HSE gives Si on F's site in rhombohedral YOF (space group R-3m) (remark: this charge state isn't settled) a r<sub>min</sub>(Si–Y), charge state q = -4 of 2.50 Å and a Si off-site displacement, q = -4 of 0.85 Å.